monoclinic O2Zr, complex formed by an aluminum atom occupying a zirconium lattice site and a nitrogen atom occupying an oxygen lattice site (Al_Zr–N_O), charge +3, spin 1/2, on the O site with 3 Zr at a mean 2.09 Å, about C1 symmetry, nucleus: Zr with 7 O at 2.07 to 2.31 Å, 3.23 Å from the atom with the most spin by HSE (remark: the isotropic part is numerically unsure by about 3 MHz; the isotropic part lacks core polarization) → ⁹¹Zr hyperfine interaction tensor eigenvalue closest to zero -16.4 MHz, ⁹¹Zr hyperfine interaction tensor eigenvalue of second-largest magnitude -16.7 MHz, ⁹¹Zr hyperfine interaction tensor eigenvalue of greatest magnitude -25.9 MHz
HfZrO4 in Pc, Mg on Hf's site next to W on Hf's site, polar orthorhombic phase, Hf and Zr in alternate (001) planes, charge -2, spin 1, about C1 symmetry, nucleus: Zr with 7 O at 2.07 to 2.31 Å, 3.4 Å from the atom with the most spin by HSE (remark: hardly checked against measurements for such a metal; the isotropic part is numerically unsure by about 3 MHz; the isotropic part lacks core polarization) → ⁹¹Zr hyperfine interaction tensor eigenvalue closest to zero -5.16 MHz, ⁹¹Zr hyperfine interaction tensor eigenvalue of second-largest magnitude -5.71 MHz, ⁹¹Zr hyperfine interaction tensor eigenvalue of greatest magnitude -6.94 MHz